A Sb-vacancy complex in alpha-germanium (q=-1, S=1, approx. C3v, expt. lattice) was studied in HSE (remark: the ground state is unsure; probably depends on the cell's size), where its total germanium spin population equals 1.99 electrons and its total antimony spin population equals 0.01 electrons.